Q: What does r2SCAN ΔSCF on r2SCAN+rVV10 geometries give for a C atom (bonded to H and 2 C) of intact adsorbed hexafluoroacetylacetone (enol) on bare a-InGaZnO4 (adsorption density 0.86 nm⁻²) (remark: not checked against measurements; one small patch, and a learned potential made the glass; at best metastable, as a reacted form is lower; a bond of the surface opens)?
A: The C 1s core-level shift (CLS) referenced to C bonded to H and 2 C atoms in gas-phase hexafluoroacetylacetone (Hhfac) is -1.29 eV, the initial-state part of the C 1s shift (relative to C bonded to H and 2 C in gaseous Hhfac) is 0.02 eV and the final-state (screening) part of the C 1s shift (relative to C bonded to H and 2 C in gaseous Hhfac) is -1.31 eV.

Q: What does r2SCAN+rVV10 give for a Cl atom (bonded to 3 Cu of the surface; one of 2 alike) of reacted SO2Cl2 (split into O2S (on Cu) and 2 × Cl (on Cu)) on clean Cu(111) (adsorption density 1.14 nm⁻²) (remark: other products may be lower)?
A: The d_min(Cl_ads–Cu_surf) is 2.36 Å, the maximum Cl–Cu bond distance to the substrate is 2.39 Å and the z − z(top heavy atom of the adsorbate-free surface) is 1.9 Å.

Task: estimate the rev-vdW-DF2 result for adsorbed Mo(CH2CHCH) on Mo(110).
Answer: shortest Mo_ads–Mo_surf distance 2.40 Å, minimum adsorbate–surface C–Mo distance 2.23 Å, minimum adsorbate–surface H–Mo distance 2.12 Å, d(Mo–C) in the adsorbate 2.40 Å, longest C-H bond length in the adsorbate 1.14 Å and C-C bond length of the adsorbed species 1.45 Å

Q: What does LAK on r2SCAN geometries give for an O atom (neighbours Ga at 1.87 Å (which has 4 O), In at 2.11 Å (5 O), In at 2.22 Å (6 O), In at 2.58 Å (4 O); 2.07 Å from the defect) at an O vacancy (charge 0; the missing O was bonded to 3 In and 1 Ga; nearest metals In at 1.3 Å, Ga at 2.0 Å, In at 2.4 Å, In at 2.5 Å and Zn at 3.1 Å) in amorphous InGaZnO_x (In/Ga/Zn molar ratio 1/2/1) (remark: such values missed their lab check; a learned potential made the glass)?
A: The ¹⁷O quadrupolar coupling constant C_Q is 4.30 MHz and the asymmetry ηQ of the quadrupole coupling tensor is 0.37.